First-principles data

| Formula | Symmetry | Case | Theory | Remark | Result |
|---|---|---|---|---|---|
| GdPtAl | Pnma, orthorhombic | - | DFT-r2SCAN | - | field gradient Vzz (Pt) 32.3 ×10²¹ V/m²; field gradient's asymmetry (Pt) 0.36 |
| Mn2NiAl | I-4m2, tetragonal | - | r²SCAN + SOC | - | magnetic anisotropy constant 0.52 MJ/m³; magnetic anisotropy energy 0.082 meV per magnetic atom |
| Mg6CdZnO8 | P4/mmm, tetragonal | cadmium antisite on the zinc site, defect formation energy minimized over growth conditions | r²SCAN with HSE06 band edges | - | formation energy with Fermi level at valence band top (charge 0) 0.90 eV |
| Cu5Zn2Si | I4/mmm, tetragonal | - | DFT-r2SCAN | - | lowest plasmon 15.40 eV |
| Co3Pt | Pmmm | - | DFT-r2SCAN | - | field gradient Vzz (Pt) 12.9 ×10²¹ V/m²; field gradient's asymmetry (Pt) 0.78 |
| CeSnOS2 | P4/nmm | - | DFT-r2SCAN | - | absorption of a small sphere in water (400 to 700 nm) 9.2 μm²/μm³; absorption of a small sphere in water (700 to 1350 nm) 14 μm²/μm³ |
| antifluorite Na2Se | - | nitrogen dopant on a selenium site | r²SCAN+rVV10 with HSE06 band edges | - | unpaired electrons (charge +3) 2 |
| cubic Sc2O3 | Ia-3, cubic | manganese dopant on a scandium site, Wyckoff 24d, x = 0.29, y = 0, z = 0.25, optimal growth conditions for forming this defect | r²SCAN with HSE06 band edges | - | formation energy with Fermi level at valence band top (charge 0) 0.53 eV |
| YBiTeO6 | P-31c | holes | HSE06 + SOC | - | highest power factor over relaxation time (with a coefficient of at least 100 microvolt per K, 600 K) 16 ×10¹⁰ W/(m K² s) |
| ZrNiAl-type YPdAl | - | neutral missing yttrium atom, yttrium chemical potential at its upper limit | DFT-r2SCAN | ends as Al on Y's site beside a vacancy of Al | formation energy 2.95 eV |
| Sc2CrFe3 | P63/mmc, hexagonal | - | r²SCAN + SOC | - | orbital moments (spins along c, Sc) -0.005 μB; orbital moments (spins along c, Cr) -0.017 μB; orbital moments (spins along c, Fe) 0.052 μB; orbital moments (spins along a, Sc) -0.006 μB; orbital moments (spins along a, Cr) -0.019 μB; orbital moments (spins along a, Fe) 0.047 μB |
| C12H22CoN4O6 | P-1 | - | r²SCAN+rVV10 | - | mean Bader basin volume (N) 12.0 Å³; mean Bader basin volume (H) 5.2 Å³; mean Bader basin volume (Co) 9.4 Å³; mean Bader basin volume (C) 8.8 Å³; mean Bader basin volume (O) 15.8 Å³ |
| Sc2MgPt4Ga | P4/mmm | - | DFT-r2SCAN | - | field gradient Vzz (Pt) -11.8 ×10²¹ V/m²; field gradient's asymmetry (Pt) 0.74 |
| AgZnVO4 | I-4, tetragonal | silicon dopant on a vanadium site, Δμ from equilibrium with the host's decomposition products | r²SCAN with HSE06 band edges | further charges may be stable | formation energy with Fermi level in mid gap 0.77 eV |
| NiCu | C2/m, monoclinic | - | r²SCAN + SOC | - | magnetic anisotropy constant 0.24 MJ/m³; magnetic anisotropy energy 0.033 meV per magnetic atom |
| Ba3IrO7 | P4/mbm, tetragonal | 193Ir Mössbauer spectrum | DFT-r2SCAN | - | quadrupole splitting (Ir) 3.15 mm/s; field gradient Vzz (Ir) 20.3 ×10²¹ V/m²; field gradient's asymmetry (Ir) 0.18 |